Computed values

KPrTe2(0001) deposited on HfS2(0001) was studied in r²SCAN+rVV10, where its work of separation equals 0.301 J/m², its shortest distance across equals 3.10 Å and its interface dipole equals -2.57 eV.